r2SCAN+rVV10 predicts that amorphous Ti56Ta44 oxide (remark: a learned potential made the glass) has a density ρ of 5.901 g cm⁻³, a tensile modulus of 109.265 GPa, an average cation coordination of 5.691, a mean bond distance of 1.955 Å and an energy of formation of -3.160 eV per atom.

a learned potential predicts that amorphous Ge25Si7Te68 has a density ρ of 5.078 g cm⁻³, an atomic density of 28.608 atoms/nm³ and a ⟨CN⟩ of 2.715.

r2SCAN+rVV10 gives Se-Ge-As glass (34 at.% Ge and 20 at.% As, balance Se) (remark: a learned potential made the glass) a density ρ of 4.569 g cm⁻³, a tensile modulus of 26.208 GPa, a CN_avg of 2.867, a mean bond distance of 2.431 Å and an energy of formation of -0.103 eV per atom.

r2SCAN meta-GGA gives glassy Fe-Y-B (20 at.% Y and 13 at.% B, balance Fe) (remark: a learned potential made the glass) a density ρ of 6.34 g cm⁻³.

r2SCAN+rVV10 gives tantalum niobium titanium oxide glass (Nb/(Ta+Nb+Ti) = 0.23, Ti/(Ta+Nb+Ti) = 0.11) (remark: a learned potential made the glass) a density ρ of 6.545 g cm⁻³, a tensile modulus of 98.108 GPa, an average cation coordination of 5.686, a mean bond distance of 1.956 Å and an energy of formation of -3.016 eV per atom.

r2SCAN meta-GGA gives amorphous W64Nb36 (remark: a learned potential made the glass; some cells are partly ordered) a density ρ of 14.6 g cm⁻³.

r2SCAN+rVV10 gives Se-Sb-In-Ge glass (12 at.% Sb, 9 at.% In and 8 at.% Ge, balance Se) (remark: a learned potential made the glass) a density ρ of 4.796 g cm⁻³, a tensile modulus of 19.135 GPa, a CN_avg of 2.720, a mean bond distance of 2.549 Å and an energy of formation of -0.207 eV per atom.

r2SCAN meta-GGA predicts that glassy Ni-P (16 at.% P, balance Ni) (remark: a learned potential made the glass) has a density ρ of 8.38 g cm⁻³.

r2SCAN+rVV10 predicts that silicon aluminum boron oxide glass (Si0.76Al0.16B0.08O1.88) (remark: a learned potential made the glass) has a density ρ of 2.225 g cm⁻³, a tensile modulus of 65.194 GPa, an average cation coordination of 3.912, a mean bond distance of 1.622 Å and an energy of formation of -2.949 eV per atom.

r2SCAN+rVV10 predicts that Ge-Te-Ga-Se glass (30 at.% Te, 20 at.% Ga and 16 at.% Se, balance Ge) (remark: a learned potential made the glass) has a density ρ of 5.24 g cm⁻³.

r2SCAN+rVV10 predicts that IZO glass (Zn:In = 80:20) (remark: a learned potential made the glass) has a density ρ of 5.92 g cm⁻³.

r2SCAN+rVV10 predicts that IGTO glass (Sn:Ga:In = 79:13:8) (remark: a learned potential made the glass) has a density ρ of 6.53 g cm⁻³.

r2SCAN+rVV10 gives Al-Y-O glass (cation ratio Al:Y = 86:14) (remark: a learned potential made the glass) a density ρ of 3.479 g cm⁻³, a tensile modulus of 137.809 GPa, an average cation coordination of 4.704, a mean bond distance of 1.898 Å and an energy of formation of -3.318 eV per atom.

r2SCAN+rVV10 predicts that zinc indium tungsten oxide glass (In/(Zn+In+W) = 0.24, W/(Zn+In+W) = 0.08) (remark: a learned potential made the glass) has a density ρ of 6.171 g cm⁻³, a tensile modulus of 86.166 GPa, an average cation coordination of 4.551, a mean bond distance of 2.018 Å and an energy of formation of -1.699 eV per atom.

r2SCAN+rVV10 gives silicon lanthanum calcium oxide glass (La/(Si+La+Ca) = 0.24, Ca/(Si+La+Ca) = 0.13) (remark: a learned potential made the glass) a density ρ of 3.534 g cm⁻³, a tensile modulus of 69.967 GPa, an average cation coordination of 5.032, a mean bond distance of 2.045 Å and an energy of formation of -3.230 eV per atom.

r2SCAN+rVV10 predicts that amorphous Zn58In23Sn19 oxide (remark: a learned potential made the glass) has a density ρ of 6.28 g cm⁻³.